Calculated properties

formula  system  functional  remark  solution energy at the lowest site (from the free gas, negative if bound, median over 5 cells) [eV]
As₂Se₃ in non-crystalline form  one NH3 molecule  PBE0-D3(BJ) on r²SCAN+rVV10 geometries  not checked against measurements; a learned potential made the glass; in some cells counted from a lower form of the glass  -0.64